DFT results

At the HSE06 ΔSCF on r²SCAN+rVV10 geometries level, a surface Hf atom (bonded to 6 O, and to As of the adsorbate; 3.3 Å below the adsorbate-free surface's top heavy atom) beside intact adsorbed AsH3 on HfO₂ (amorphous, 6.7 surface OH per nm²) (coverage 0.84 per nm²) (remark: its lab check passed, but had no case like this; one small patch, and a learned potential made the glass; less sure for a transition metal in a compound) shows an EB(Hf 4f7/2) − EB(substrate Hf 4f7/2) of 0.25 eV.